We ran rVV10 on WMo3Se2Te6 [P3m1, trigonal] and found that its calculated largest energy gap near the Fermi level is 0.331 eV and its calculated E_gap (HOMO-LUMO) is 0.331 eV.

We ran DFT-PBEsol on P substituting for Se (next to 2 Mo and 1 W) in a sheet of WMoSe4 (1 in 24) and found that its calculated largest energy gap near the Fermi level is 1.519 eV and its calculated E_gap (HOMO-LUMO) is 0.000 eV.